{"compound": "YRhZn4", "space_group": "F-43m", "system": "La_{Y}, 1 in every 4 substituted", "method": "GW (G₀W₀@r2SCAN)", "calculated widest gap near the Fermi level [eV]": 0.642, "calculated gap between filled and empty levels [eV]": 0.642}
{"compound": "TiNb4TaC6", "space_group": "P1", "method": "mBEEF", "density of states within about 0.4 eV of the Fermi level [states/eV per atom]": 0.327}
{"compound": "TeAsI", "space_group": "P21/m", "system": "neutral As vacancy, 24-atom cell", "method": "DSH", "remark": "doubtful", "net spin moment of the cell [μB]": 0.250, "largest spin moment on one atom [μB]": 0.193}
{"compound": "In3NPSb", "space_group": "Cm", "system": "neutral P-on-N antisite (site 2 of 2), 36-atom cell", "method": "r2SCAN+D3(BJ)", "density of states within about 0.4 eV of the Fermi level [states/eV per atom]": 0.111}